DFT results

- Rb3IrO2 [Pnnm]: r2SCAN+rVV10 b-axis hole effective mass 43 m_0
- InTa(PO4)2(SO4) [Cc]: r2SCAN mh at 3° to [001] 10 m_0